Formula  Symmetry  Method  Remark  Theoretical band gap Eg [eV]  experiment
Al2CaP2  P6_3/mmc, hexagonal  evGW0  -  1.35  -
Ga2SiO5  Pnnm, orthorhombic  HSE06  -  5.40  -
Al4ZnCa3O10  Pca2_1, orthorhombic  r²SCAN  -  4.25  -
Mg3Ga2Si2  Immm  r²SCAN  -  0.00  -
Mg2GeO4  Fd-3m  r2SCAN0  -  6.70  Mg2GeO4 (spinel, Fd-3m): optical gap 5.1 eV (film, spectroscopic ellipsometry)
zircon-type TbAsO4  -  r²SCAN  4f levels left out  4.84  -
LiYF4  I41/a  DD-r2SCANH with spin-orbit coupling  -  13.65  band gap 10.3 eV (scheelite, single crystal)
CaLi2GeO4  I-42m, tetragonal  DD-r2SCANH with spin-orbit coupling  -  7.95  -